r²SCAN run on Y2ScNi [Pnma] finished: average Bader volume of Y = 21.2 Å^3, average Bader volume of Sc = 17.6 Å^3, average Bader volume of Ni = 34.2 Å^3
r2SCAN+rVV10 run on CaPS4 [P-1] finished: average Bader volume of Ca = 14.0 Å^3, average Bader volume of P = 10.1 Å^3, average Bader volume of S = 31.0 Å^3
r²SCAN run on Ga3La2Pd4Zn [P-4m2] finished: average Bader volume of La = 22.2 Å^3, average Bader volume of Pd = 21.9 Å^3, average Bader volume of Zn = 15.2 Å^3, average Bader volume of Ga = 16.1 Å^3
r²SCAN run on InPd8Sr3 [R3m] finished: average Bader volume of Sr = 17.3 Å^3, average Bader volume of Pd = 20.1 Å^3, average Bader volume of In = 21.3 Å^3
r²SCAN run on AcO9P3 [C222_1] finished: average Bader volume of Ac = 21.6 Å^3, average Bader volume of P = 2.9 Å^3, average Bader volume of O = 17.2 Å^3
r2SCAN+rVV10 run on Cs2HfSc2Te6 [C2/m] finished: average Bader volume of Cs = 39.4 Å^3, average Bader volume of Sc = 11.9 Å^3, average Bader volume of Hf = 15.0 Å^3, average Bader volume of Te = 45.7 Å^3
r²SCAN run on YRh2Al9 [I41/amd] finished: average Bader volume of Y = 17.1 Å^3, average Bader volume of Rh = 34.1 Å^3, average Bader volume of Al = 12.2 Å^3
r2SCAN+rVV10 run on DySBr [Pmmn] finished: average Bader volume of Dy = 15.8 Å^3, average Bader volume of S = 31.3 Å^3, average Bader volume of Br = 39.1 Å^3
r²SCAN run on Ba2Pt6SnGe [C2/m] finished: average Bader volume of Ba = 25.9 Å^3, average Bader volume of Pt = 23.8 Å^3, average Bader volume of Sn = 19.9 Å^3, average Bader volume of Ge = 15.2 Å^3
r2SCAN+rVV10 run on Rb2SrCdI6 [R-3] finished: average Bader volume of Rb = 32.4 Å^3, average Bader volume of Sr = 20.3 Å^3, average Bader volume of Cd = 18.5 Å^3, average Bader volume of I = 55.6 Å^3
r2SCAN+rVV10 run on Au2F8Zn [C2/m] finished: average Bader volume of Zn = 8.8 Å^3, average Bader volume of Au = 16.2 Å^3, average Bader volume of F = 13.3 Å^3
r²SCAN run on CuNiPdSn [F-43m] finished: average Bader volume of Ni = 12.7 Å^3, average Bader volume of Pd = 16.5 Å^3, average Bader volume of Cu = 11.8 Å^3, average Bader volume of Sn = 16.0 Å^3